Calculated properties

| crystal | space group | system | method | remark | result |
|---|---|---|---|---|---|
| EtI adsorbed on amorphous HfO2 with 6.7 OH per nm² | - | undissociated, 0.84 molecules/nm² | r2SCAN+rVV10 | one small patch, and a learned potential made the glass | deformation energy of the surface 0.05 eV; deformation energy of the adsorbate 0.00 eV; interaction energy of the deformed adsorbate and surface -0.89 eV; nonlocal dispersion term of the adsorption energy -0.42 eV |
| Zr vacancy on Al-terminated D023 Al3Zr(101) | - | ideal bulk truncation, energetically most favorable termination | DFT (PBEsol) | not checked against measurements | effective formation energy (against the bulk, stoichiometric crystal at 300 °C) 0.59 eV |
| cleavage of the Si–Ge bond by aqueous OH⁻ in the SiH2(OH)-GeH3 cluster model of SiGe | - | microsolvated by 3 extra waters, 1 mol/L etchant, associative route | ωB97M-V/SMD//B3LYP-D4 | this method missed its lab check; ωB97M-V's barriers for Ge and SiGe are far above those from measured etch rates | Gibbs energy barrier at 25 °C (largest rise from the reactants or any minimum reached first) 59.2 kJ/mol; log10 of the Eyring rate per bond in s⁻¹ (25 °C, 1 mol/L of etchant) 2.4; log10 of the second-order Eyring rate constant per bond in L mol⁻¹ s⁻¹ (25 °C, dilute limit) 5.2 |
| Na–Lu pair (neutral atoms, isolated) | - | most stable electronic state found, E = 0 for the dissociated atoms | scalar-relativistic ωB97M-V | not checked against measurements | interaction energy (0.25 Å apart) 7473.2 eV; interaction energy (0.3 Å apart) 4798.0 eV; interaction energy (0.35 Å apart) 3172.8 eV; interaction energy (0.4 Å apart) 2184.4 eV; interaction energy (0.45 Å apart) 1555.6 eV; interaction energy (0.5 Å apart) 1132.1 eV |
| a-Si:H with 10 at.% H (H12Si108 model) | - | one H2 molecule, guest in the ring of 7 Si forming one cell's bottleneck, centered 1.97 Å from the nearest atom of the guest-free glass, with a closest H–Si contact of 1.94 Å | r2SCAN+rVV10 | a learned potential made the glass; for the intact gas, which may also react with the glass | length of the hop over the barrier 5.5 Å; largest net move of an atom of the glass in the hop over the barrier 0.4 Å; barrier of that single hop from its shallower side (at coarser settings) 0.44 eV; barrier of that single hop from its deeper side (at coarser settings) 1.67 eV |
| the aqueous cleavage of the Si-N bond of Si(OH)2-NH in the ring Si(OH)2NH(SiH2NH) (a cluster model of silicon nitride) by acid hydrolysis with H3O⁺ | - | 3 further explicit waters, etchant at 1 mol/L, an alternative to the lowest path found, associative path | LC-ωPBE-D3(BJ)/SMD//B3LYP-D4 | this method missed its lab check; the vibrations don't confirm a saddle; ωB97M-V's Si-N barriers are far below those from measured etch rates | Gibbs energy barrier at 25 °C (largest rise from the reactants or any minimum reached first) 13.5 kJ/mol |
| gaseous InMe3(py) | - | name: trimethyl(pyridine)indium | binary-encounter-Bethe (BEB) theory on Hartree-Fock orbitals with an ωB97M-V threshold | not checked against measurements | total electron-impact ionization cross section at 10 eV 0.541 Å²; total electron-impact ionization cross section at 12 eV 1.62 Å²; total electron-impact ionization cross section at 15 eV 4.07 Å²; total electron-impact ionization cross section at 20 eV 9.30 Å²; total electron-impact ionization cross section at 30 eV 17.0 Å²; total electron-impact ionization cross section at 50 eV 23.7 Å² |
| L12 Al3Sc(111) / 11 atomic planes of Ta-terminated rock-salt TaN(111) / L12 Al3Sc(111) junction | - | bottom layer first, near-coincidence cell with 4, 13 and 4 surface unit cells, strain no more than 2.1%, twist angles between neighbouring crystals' close-packed directions θ1 = 14°, θ2 = 14°, leads mutually twinned | DFT (PBEsol) | the same calculation in r2SCAN missed its lab check; an idealized interface | work of adhesion (between the TaN and the upper Al3Sc) 3.76 J/m² |
| Si (elemental silicon) | Fd-3m | Si primary knock-on atom (PKA), struck atom bonded to 4 Si, 14.3 eV transferred, single event, 144 atoms per cell, 0 K, initial momentum along [0.84 -0.49 -1], 15° off the direction to a bonded atom, Si lying 2.3 Å downrange at a lateral offset of 0.6 Å | r2SCAN molecular dynamics | - | potential energy over the perfect crystal's (at 36.8 fs) 7.27 eV; potential energy over the perfect crystal's (at 56.94 fs) 10.71 eV; potential energy over the perfect crystal's (at 84.88 fs) 11.94 eV |
| Janus 2H MoSSe monolayer (no substrate) with substitutional Mo_Se | - | - | HSE06 hybrid DFT | not checked against measurements | formation energy when neutral (from bcc Mo and solid Se) 4.68 eV |
| polar orthorhombic (Pca21) HfO2 with Sr on 3.12% of the cation sites and compensating vacancies on 1.56% of the O sites | - | (111) film at +2% biaxial strain, one quasi-random Hf31SrO63 cell, uniform polarization reversal through the tetragonal structure | HSE06 on r2SCAN+rVV10 geometries | not checked against measurements; the tetragonal structure is no minimum here, so the path may pass by others | switching barrier 51.2 meV per formula unit |
| Ru(0001)-(2×2) with 0.25 ML of O in hcp sites | - | C atom (bonded to 3 H and N; one of 8 alike) of intact adsorbed Zr(NMe2)4, coverage 0.99 × 10¹⁴ cm⁻² | RPBE ΔSCF on r2SCAN+rVV10 geometries | its lab check passed, but had no case like this | core-level C 1s binding energy (from the Fermi level, calibrated to one measured line) 284.65 eV |
| the gas-phase ion-pair formation e⁻ + S(OH)(OiPr) → S(OH)⁻ + OiPr⁺ (rearranged) + e⁻ | - | - | r2SCAN-D4//ωB97X-D3(BJ) | not checked against measurements | thermochemical threshold energy at 0 K 6.84 eV |
| β-Si3N4(0001) with 6.0 NH2 and 6.0 NH per nm² | - | C atom (in C4H8O; bonded to H, O and C, and to N of the surface) of reacted butanal (turned into C4H10NO (with NH2 from the slab, on Si)), coverage 0.67 per nm² | PBEsol ΔSCF on r2SCAN+rVV10 geometries | not checked against measurements; other products may be lower | core-level C 1s binding-energy shift (relative to C bonded to H, O and C in gaseous butanal) -2.17 eV |
| the gas-phase ion-pair formation e⁻ + InO(OH) → InO⁺ (as loosely held pieces) + OH⁻ + e⁻ | - | - | ωB97M-V//ωB97X-D3(BJ) | not checked against measurements | thermochemical threshold energy at 0 K 10.08 eV |
| TiC (titanium(IV) carbide) | Fm-3m | vacancy-mediated zinc diffusion, substituting for C, as a complex with a vacant C site | PBEsol on r2SCAN geometries | the same calculation in r2SCAN missed its lab check | activation energy of diffusion at a fixed vacancy concentration 2.71 eV |
| amorphous Al2O3 surface bearing 7.2 OH groups per nm² | - | reaction O-H* + Si2H6 → O-SiH2(SiH3)* + H2, A = 1.11 nm², P = 10 Pa | transition-state theory on rev-vdW-DF2//r2SCAN+rVV10 | this method missed its lab check on sticking probabilities; includes a surface proton's move; one patch of a glass that a learned potential made; the slab has a lower form; with estimated vibrations | log10 of the net rate per site in s⁻¹, ignoring competing reactions (150 °C) -5.6; log10 of the net rate per site in s⁻¹, ignoring competing reactions (250 °C) -4.7; log10 of the net rate per site in s⁻¹, ignoring competing reactions (350 °C) -4.0; log10 of the net rate per site in s⁻¹, ignoring competing reactions (450 °C) -3.5 |
| indium zinc oxide (amorphous, 1 In per 1 Zn) | - | In atom (bonded to 5 O; 1.81 Å from the defect) at an O vacancy (charge +2; the missing O was bonded to 4 In; nearest metals In at 1.8 Å, In at 2.3 Å, In at 2.7 Å, In at 2.7 Å and In at 3.4 Å) | HSE06 on r2SCAN geometries | such values missed their lab check, which had only other elements; a learned potential made the glass; the structure isn't a minimum in HSE06; includes a lasting rearrangement of the glass | quadrupole coupling C_Q of ¹¹⁵In -329 MHz |
| S at the Cu Σ11 (113) symmetric tilt GB with [1-10] tilt axis (fcc) | - | areal solute density 1/0.85 nm⁻² | r2SCAN meta-GGA | this method missed its lab check | segregation energy from a substitutional site in bulk Cu (negative if bound) (most stable site) -0.38 eV |
| amorphous InGaZnO4 quenched at 3 K/ps | - | O atom (neighbours Ga at 1.87 Å (which has 4 O), Ga at 1.98 Å (5 O), In at 2.16 Å (5 O); 2.53 Å from the defect) at interstitial H (charge 0; as H on metal; nearest metals In at 2.0 Å, Ga at 2.1 Å, Ga at 2.7 Å, Ga at 2.7 Å and In at 2.8 Å) | LAK on r2SCAN geometries | a learned potential made the glass; the structure isn't a minimum in HSE06; this form is never the stable one in HSE06 | isotropic ¹⁷O hyperfine coupling -14.3 MHz; principal ¹⁷O hyperfine value (smallest in size) 0.1 MHz; principal ¹⁷O hyperfine value (middle in size) 0.7 MHz; principal ¹⁷O hyperfine value (largest in size) -43.8 MHz |
| wurtzite gallium mononitride | P63mc | bromine incorporated on the nitrogen sublattice (Br_N), charge state +2, free-carrier scattering neglected, defect concentration 1 × 10²⁰ cm⁻³, directionally averaged | r2SCAN + T-matrix and Boltzmann transport | this method missed its lab check on dopants that give free carriers | lattice thermal conductivity at 300 K (with only the defect's mass change) 163 W/(m K) |
| clean W(110) | - | reaction [C6H4N3]H* + Hf(NMe2)4 → [C6H4N3]Hf(NMe2)3* + HNMe2 (Hf(NMe2)4 = tetrakis(dimethylamido)hafnium) at a full inhibitor layer of benzotriazole (bound by benzotriazole → C6H5N3*; 2.0 per nm²), simulation cell cross-section 1.48 nm² | r2SCAN+rVV10 | - | Bader charge of the reacting H atom at the transition state 0.48 e; Bader charge of the reacting Hf atom at the transition state 2.39 e |
| gas-phase dissociative ionization e⁻ + ZnEtCl → ZnEt⁺ + Cl + 2 e⁻ | - | - | ωB97M-V//ωB97X-D3(BJ) | not checked against measurements | thermochemical threshold energy at 0 K 11.64 eV |
| one W atom on free-standing monolayer 1H-WS2 with a vacancy of one W and three of its S neighbours (cut from the upper face) | - | - | RPBE on r2SCAN+rVV10 geometries | not checked against measurements; the top is a crossing of two electronic states; assumes that the spin changes freely; leaving the opening costs more | barrier to pass through the sheet from where it lands (from below) 0.92 eV |
| gaseous Si(tBu)Cl2 | - | name: (tert-butyl)dichlorosilicon | ωB97M-V without VV10//ωB97X-D3(BJ) | not checked against measurements | mean static electronic polarizability 15.9 Å³ |
| reaction Al(CH3CH(CH2)CH3)2(Cp)* → Al(CH3CH(CH2)CH3)2* + (Cp)* on Al-terminated Al3Ta(110) | - | - | rev-vdW-DF2 | the barrier may be too low, as DFT didn't follow the whole path | Al-C distance in the transition state (breaking bond) 2.51 Å; magnitude of the transition state's imaginary frequency (rigid slab) 64 cm-1; net Bader charge on the adsorbate in the transition state -0.79 e; zero-point correction to the forward barrier -0.03 eV |
| Ge (germanium) | Fd-3m | substitutional Sn on the Ge site at a perfect screw dislocation, Burgers vector 1/2⟨110⟩, line along ⟨110⟩, core structure: glide set, reconstructed with a double period, one defect per 16.1 Å of line | HSE06 on r2SCAN geometries | not checked against measurements; an electronic state is unsure | most stable charge state (at the core, Fermi level 48% of the way up the gap) 0.00 e; most stable charge state (in the bulk, Fermi level 48% of the way up the gap) 0.00 e |
| V6C5 | P3112 | - | rev-vdW-DF2 | - | highest phonon frequency, without LO-TO splitting 807 cm-1; zero-point energy 0.084 eV/atom; vibrational entropy at 298 K per mole of formula units 144.5 J/(mol K) |
| 4H-carborundum | - | complex formed by boron incorporated on the carbon sublattice and a carbon self-interstitial (B_C–C_i), 4H polytype, charge 0, spin 1/2, on the quasi-cubic site of C, about Cs symmetry, nucleus: Si with 3 C at 1.86 to 1.87 Å and 1 B at 1.87 Å, 2.88 Å from the atom with the most spin | DD-PBE0 on HSE06 geometries | this charge is never the stable one | net spin on the atom (in its Voronoi cell) 0.063 electrons |
| amorphous In-Zn oxide (In:Zn = 1:3) | - | Zn atom (bonded to 4 O; 2.49 Å from the defect) at an O vacancy holding one H (charge +1; as H on metal; the missing O was bonded to 1 In and 3 Zn; nearest metals Zn at 1.7 Å, In at 2.1 Å, Zn at 2.2 Å, Zn at 2.5 Å and Zn at 3.1 Å) | LAK on r2SCAN geometries | such values missed their lab check; a learned potential made the glass; the sign means little, as η is near 1 | quadrupole coupling C_Q of ⁶⁷Zn 18.9 MHz |
| amorphous In-Ga oxide (In:Ga = 1:5) | - | O atom (neighbours Ga at 1.81 Å (which has 3 O), Ga at 1.89 Å (4 O), In at 2.12 Å (6 O); 3.2 Å from the defect) at an O vacancy (charge +1; the missing O was bonded to 3 Ga; nearest metals Ga at 1.8 Å, Ga at 2.2 Å, Ga at 2.4 Å, Ga at 3.4 Å and Ga at 3.5 Å) | LAK on r2SCAN geometries | not checked against measurements; a learned potential made the glass; this form is never the stable one in HSE06 | isotropic ¹⁷O hyperfine coupling -52.3 MHz; principal ¹⁷O hyperfine value (smallest in size) -37.2 MHz; principal ¹⁷O hyperfine value (middle in size) -37.8 MHz; principal ¹⁷O hyperfine value (largest in size) -81.7 MHz |
| H-transfer step from adsorbed SiHCl to the Mo(110) surface, SiHCl* → SiCl* + H* | - | - | RPBE//rev-vdW-DF2 | - | activation barrier from the adsorbed reactant 0.13 eV |